DFT (r2SCAN) predicts that YIrGa4 (Pmma, orthorhombic) has a number of electrons in occupied 4p states per Ga atom of 2.1 and an occupied Ga 4p band center relative to the Fermi level of -4.23 eV.